First-principles data

formula  case  functional  shortest bond length between an C atom of the adsorbate and an W atom of the surface [Å]  shortest bond length between an N atom of the adsorbate and an W atom of the surface [Å]  largest Δd(C-N) on adsorption [Å]  largest change in N–N bond distance upon adsorption [Å]  largest Δd(C-H) on adsorption [Å]
1,2,4-triazole adsorbed on bare W(110)  non-dissociative adsorption, θ = 0.88 nm⁻²  r²SCAN+rVV10  2.38  2.11  0.153  0.113  0.023